## SnGe<sub>7</sub>Se<sub>7</sub>Te [Pmm2], neutral Se<sub>i</sub> center, relative to the pure elements, supercell of 32 atoms
HSE06 results
remark: doubtful: it includes the strain energy of another functional's geometry
formation energy: 1.80 eV

## MgSe<sub>2</sub> [Pnnm], neutral Mg<sub>i</sub> center, Se-rich limit, 24-atom supercell
PBEsol results
formation energy: 2.08 eV

## Hf<sub>2</sub>ZrTiSe<sub>8</sub> [P1], neutral Vac<sub>Se</sub> center (site 6 of 8), relative to the pure elements, supercell of 24 atoms
r2SCAN+D3(BJ) results
formation energy: 3.22 eV

## Ti<sub>2</sub>Ta<sub>2</sub>Ru<sub>3</sub>Cu [R3m], neutral Ta<sub>Ru</sub> center (site 2 of 3), relative to the pure elements, supercell of 32 atoms
HSE06 results
remark: doubtful: it includes the strain energy of another functional's geometry
formation energy: 1.04 eV

## Cd6S5Se [Cm], neutral Cd vacancy (site 3 of 6), 36-atom cell, from the pure elements
MS2 results
remark: doubtful: it includes the strain energy of another functional's geometry
formation energy: 4.03 eV

## In<sub>3</sub>GaAl<sub>3</sub>As<sub>7</sub> [Imm2], neutral Vac<sub>As</sub> center (site 2 of 7), relative to the pure elements, supercell of 28 atoms
optB88-vdW results
remark: doubtful: it includes the strain energy of another functional's geometry
formation energy: 3.31 eV

## CaLa<sub>2</sub>In<sub>9</sub> [P4/mmm], neutral Vac<sub>In</sub> center (site 1 of 4), relative to the pure elements, supercell of 24 atoms
r²SCAN results
formation energy: 0.92 eV

## Mg<sub>3</sub>Hf<sub>2</sub>TaN<sub>6</sub> [C2/m], neutral Vac<sub>Mg</sub> center (site 1 of 2), relative to the pure elements, supercell of 36 atoms
HSE06 results
remark: doubtful: it includes the strain energy of another functional's geometry
formation energy: 1.45 eV

## Mg<sub>3</sub>AuZn<sub>8</sub> [Cm], neutral Vac<sub>Mg</sub> center (next to 3 Au, 1 Mg and 12 Zn), relative to the pure elements, supercell of 36 atoms
HSE06 results
remark: doubtful: it includes the strain energy of another functional's geometry
formation energy: 1.11 eV

## UFe3B2 [P6/mmm], neutral Fe vacancy, 36-atom cell, from the pure elements
HSE06 results
remark: doubtful: it includes the strain energy of another functional's geometry
formation energy: 1.87 eV

## Ca2Ag7Al3 [P2/m], neutral Ca-on-Ag antisite (site 2 of 5), 24-atom cell, from the pure elements
r²SCAN results
formation energy: 0.46 eV

## Ge<sub>5</sub>Si<sub>2</sub> [R3m], neutral Vac<sub>Ge</sub> center (site 3 of 10), Si-rich limit, 42-atom supercell
PBEsol results
remark: doubtful: a label or description may not fit the structure that was computed
formation energy: 2.19 eV

## La<sub>3</sub>Au<sub>2</sub>Ag<sub>3</sub> [P-62m], neutral H<sub>i</sub> center, relative to the pure elements, supercell of 24 atoms
HSE06 results
remark: doubtful: it includes the strain energy of another functional's geometry
formation energy: -0.43 eV

## ScHf6N8 [Fm-3m], neutral N vacancy (5-fold site), 60-atom cell, from the pure elements
PET-OMAD-S (machine-learned potential) results
formation energy: 3.70 eV

## Zr<sub>6</sub>GaAl [P-6m2], neutral Vac<sub>Zr</sub> center (site 1 of 2), relative to the pure elements, supercell of 24 atoms
HSE06 results
remark: doubtful: it includes the strain energy of another functional's geometry
formation energy: 2.03 eV

## WPt<sub>5</sub> [R32], neutral Vac<sub>Pt</sub> center (next to 9 Pt and 3 W), W-rich limit, 24-atom supercell
LAK results
remark: doubtful: it includes the strain energy of another functional's geometry
formation energy: 0.42 eV